compound & case & theory & remark & result \\
\hline
Zn$_{2}$SnO$_{4}$ (P$_{4122}$) with Cl at 1.56% of the O positions and a dopant density of 7.7×10^20 cm^-3 & periodic array of neutral dopants, site beside 3 Zn and 1 Sn, at the undoped r2SCAN lattice & r²SCAN & not checked against measurements & average linear lattice strain if the cell were allowed to relax 0.416 %; relative c-axis expansion expected on cell optimization 0.366 %; lattice strain ε$_{⊥c}$ for an unconstrained cell 0.441 %; linear lattice dilation per unit dopant density 5.39 Å³; theoretical band gap change due to dopant-induced lattice strain alone -0.050 eV \\
In$_{2}$O$_{3}$:I (Ia-3, [I] = 4.8×10²⁰ cm⁻³, 1.04% of O sites) & regularly spaced neutral dopants, constrained to the pristine r2SCAN cell & r²SCAN & not checked against measurements & average linear lattice strain if the cell were allowed to relax 0.459 %; linear lattice dilation per unit dopant density 9.61 Å³; theoretical band gap change due to dopant-induced lattice strain alone -0.078 eV \\
BP (F-43m) with Ge on 1.56% of the P sites (6.7×10²⁰ cm⁻³) & periodic array of neutral dopants, at the undoped r2SCAN lattice & r²SCAN & not checked against measurements & average linear lattice strain if the cell were allowed to relax 0.078 %; linear lattice dilation per unit dopant density 1.17 Å³; theoretical band gap change due to dopant-induced lattice strain alone 0.003 eV \\